Within hybrid DFT (HSE06), the complex formed by a vacancy on the Se sublattice and a Li-for-Zn substitution in zinc-blende ZnSe (F-43m) is found to have a total magnetic moment in charge state +1 of 0 μB and a total magnetic moment in charge state -1 of 0 μB.

Within hybrid DFT (HSE06), Si on Hf's site next to Ta on Hf's site in HfO2 (Pca21) (remark: some electrons of Si_Hf–Ta_Hf(-7) may be the host's own; Si_Hf–Ta_Hf(-7) may not be converged) is found to have a total magnetic moment in charge state -7 of 0 μB.

Within hybrid DFT (HSE06), the complex formed by a vacancy on the Zr sublattice and a Si-for-Hf substitution in ordered Hf0.5Zr0.5O2 (Pc) (modeled as an ordered alloy) (remark: Si_Hf–v_Zr(-4) may not be converged; Si_Hf–v_Zr can rearrange into a lower defect) is found to have a total magnetic moment in charge state -4 of 0 μB.

Within hybrid DFT (HSE06), the complex formed by a Mg-for-B substitution and a Mg-for-B substitution in h-boron nitride (P6_3/mmc) (remark: Mg_B–Mg_B(+2) can rearrange into a lower defect; the host may rearrange around Mg_B–Mg_B(+2); Mg_B–Mg_B can rearrange into a lower defect) is found to have a total magnetic moment in charge state +2 of 2 μB.